Simulation summary

Mn2Sn3O8 in C2/m by r2SCAN+U => calculated least direct gap 1.19 eV
orthorhombic Fe2Ir in Cmcm by r2SCAN => shear modulus 104 GPa, Young's modulus 269 GPa